Q: What does r2SCAN+rVV10 give for a surface Al atom (bonded to 5 O; 1.6 Å below the adsorbate-free surface's top heavy atom) beside reacted NbCl5 (split into Cl4Nb (on Al and O) and Cl (on Al)) on bare α-Al2O3(0001) (coverage 0.73 per nm²) (remark: other products may be lower)?
A: The shortest Al-O bond distance is 1.77 Å and the maximum bond distance r_max(Al–O) is 1.99 Å.